BEEF-vdW gives the (001) surface plane of orthorhombic scandium digermanide (ScGe2) (Cmcm, #63) (9.4 Å thin film) a density of states within about 0.2 eV of the Fermi level of 0.423 states/eV per atom. HSE03 gives the (100) surface of La4In2O (I4/mmm) (9.8 Å film) a density of states within about 0.2 eV of the Fermi level of 0.719 states/eV per atom. PBEsol gives rhombohedral PtNi3 (R-3m, #166) a density of states within about 0.2 eV of the Fermi level of 1.586 states/eV per atom, a mean Fermi velocity of 2.696 10⁵ m/s, a spin polarisation near the Fermi level of -76.73 % and a largest spin moment on one atom of 0.737 μB. HSEsol predicts that monoclinic ordered InAs0.5Sb0.5 (100) (C2/m, #12) (13.5 Å thin film) has a density of states within about 0.2 eV of the Fermi level of 0.419 states/eV per atom. WC predicts that monoclinic Pt2Pd4In (C2/m, #12) has a density of states within about 0.2 eV of the Fermi level of 0.958 states/eV per atom. PBEsol gives monoclinic Sr2GaSbP (010) (P21/m, #11) (6.6 Å thin film) a density of states within about 0.2 eV of the Fermi level of 0.364 states/eV per atom. HSE06 predicts that cubic TaPtCuZn (110) (F-43m, #216) (8.7 Å thin film) has a density of states within about 0.2 eV of the Fermi level of 0.401 states/eV per atom. PBEsol predicts that the (110) surface of Co4NiIn5 (P4/mmm) (6.5 Å film) has a density of states within about 0.2 eV of the Fermi level of 1.025 states/eV per atom, a spin polarisation near the Fermi level of -39.72 % and a largest spin moment on one atom of 0.613 μB.